DFT results

[LDA] polar Pca2₁ Hf0.5Zr0.5O2 containing Zn on 3.12% of cation sites together with compensating O-site vacancies on 1.56% of O sites, coherently strained (111) film, +2% biaxial, disorder represented by one Zr16Hf15ZnO63 quasirandom cell, single ferroelectric domain, 1-axis long, 3-axis parallel to the fluorite-referenced polarization (remark: not checked against measurements): piezoelectric stress coefficient e33 = -1.17 C/m2, piezoelectric stress coefficient e31 = -1.44 C/m2, piezoelectric stress coefficient e32 = -1.60 C/m2, piezoelectric stress coefficient e15 = -0.15 C/m2, piezoelectric stress coefficient e24 = 0.86 C/m2